Calculated properties

Compound & Symmetry & System & Method & Remark & Result \\
\hline
rhombohedral GeC & R-3m & +1.5% (10-10) biaxial strain & r²SCAN & - & average volume per atom 12.7 Å³/atom \\
SrB2PtO6 & R-3 & - & revPBE0 & - & computed band gap 4.81 eV \\
cubic PbRhTiLi & F-43m & lattice fixed to that of LiZrRhPb & BLYP & - & computed lowest direct band-gap energy E$_{dir}$ 1.105 eV \\
orthorhombic Ir$_{2}$CoScB$_{2}$ & Cccm & -1% (010) biaxial strain & HSE & - & E(ε) − E(0) 3.733 meV per atom; average in-plane normal stress (+ tensile, − compressive) -4.957 GPa \\
orthorhombic MgCsRbBr$_{3}$Cl & Imm2 & - & DD-r²SCANH & - & computed band gap 7.10 eV \\
tetragonal ZnNi$_{2}$V & P4/mmm & - & PET-OMat-S (machine-learned potential) & - & bulk elastic modulus 168 GPa \\
tetragonal Ga$_{4}$Re$_{3}$MnSi$_{4}$ & I4mm & - & HSE & doubtful: it includes the strain energy of another functional's geometry & E$_{mix}$ (ref. ReGaSi and MnGaSi, both P4/nmm) 6.538 meV per atom \\
rhombohedral Al$_{6}$GaAs$_{7}$ & R3m & - & DFT-LDA & - & average volume per atom 22.3 Å³/atom \\